Simulation summary

At the DFT-r2SCAN level, Sc2MgC (P63/mmc) shows a total magnetic moment per atom of 0.00 Bohr magnetons per atom.

At the DFT-r2SCAN level, Ti7W6O30 (P3) (remark: the magnetic order is undecided) shows a total magnetic moment per atom of 0.04 Bohr magnetons per atom.